## a-In-Ga-O (cation ratio In:Ga = 2:1), O atom (bonded to 2 In and 1 Ga; to 3 In and 1 Ga without the defect; 2.29 Å from the defect) at an O vacancy (charge +2; the missing O was bonded to 2 In and 1 Ga; nearest metals Ga at 2.0 Å, In at 2.2 Å, In at 2.6 Å, In at 3.0 Å and Ga at 3.4 Å)
LAK on r²SCAN geometries results
remark: such values missed their lab check; a learned potential made the glass
nuclear quadrupole coupling constant C_Q of ¹⁷O: 4.95 MHz

## bare molybdenum (110) substrate, band of the torsion of CH3 bonded to C (3 modes per cell) at the reacting site after the step SiH3(NiPr2) → SiH3* + NiPr2*, computational cell 1.1 nm² in area
r²SCAN+rVV10 results
remark: such values missed their lab check in r2SCAN+rVV10; the product may have lower forms
ω_harm (lowest mode of the band): 317 1/cm
ν̃_harm of the band's highest-wavenumber component: 329 1/cm

## amorphous phase of In-Ga-Zn-O with 2:3:1 cation stoichiometry, Ga atom (bonded to 4 O; 3.56 Å from the defect) at interstitial H (charge +1; as a hydroxyl; nearest metals Ga at 2.6 Å, In at 2.7 Å, In at 2.7 Å, Zn at 3.2 Å and Ga at 3.2 Å)
DFT-r2SCAN results
remark: not checked against measurements; a learned potential made the glass; includes a lasting rearrangement of the glass; without the cell's charged background, about 0.2 eV higher per unit of positive charge; with the core hole its sign may differ
Ga 1s BE shift (initial state only) vs. mean Ga BE of the defect-free film: 0.10 eV
Ga 1s binding energy shift in the initial-state approximation, relative to the same atom without the defect: 0.06 eV

## N substituting for O near the a-Al2O3/a-InGaZn4O7 interface, interface 1, depth 2.2 Å into a-InGaZn4O7, 4 zinc neighbors
DFT-HSE06 results
remark: one site in one model; this method missed its lab check
Fermi contact coupling of 14N at the atom carrying the most spin, charge state +3: 16.3 MHz

## adsorbate-free Pd(111) surface, ordered monolayer of the thiol C12H26S (R-SH → RS* + ½ H2, R = dodecyl), areal density 3.81 nm⁻², 1-molecule supercell
optB88-vdW on rev-vdW-DF2 geometries results
remark: not checked against measurements; r2SCAN+rVV10's magnetism here may be an artefact; noisy by about 0.05 eV
work function of the bare surface: 5.59 eV

## Ni60Al15N25 with an amorphous structure, melt-quenched, ferromagnetic initial moments
DFT-PBEsol results
remark: some light atoms bonded to each other; a learned potential made the glass
approximate fractional Ni character of the projected DOS at εF: 89 %
approximate fractional Al character of the projected DOS at εF: 1 %
approximate fractional N character of the projected DOS at εF: 10 %

## reactant complex of the gas-phase reaction Hf(N(CH3)2)3Cp + HOSiH2OSiH2OH → Hf(OSiH2OSiH2OH)(N(CH3)2)2Cp + HN(CH3)2, singlet; path: direct proton transfer from the second OH; second reactant: a molecular model of a pair of neighbouring silanols; surface modeled: silica
r²SCAN-D4//ωB97X-D3(BJ) results
remark: not checked against measurements
enthalpy relative to the separated reactants at 298 K: -73.2 kJ mol⁻¹

## free-standing Hf0.5Zr0.5O2 slab (parent phase: tetragonal P42/nmc, orientation: (100), cation layers: 8), indices in the a, b, c = 3.6, 3.6, 5.2 Å setting, Hf/Zr alternating plane by plane, adsorbate-free
r²SCAN on r²SCAN+rVV10 geometries results
remark: not checked against measurements; it may have no barrier to the lower form; only metastable
γ_surf (mean of both faces): 1.65 J/m2
energy with respect to the bulk monoclinic (P21/c) phase: 590.0 meV per cation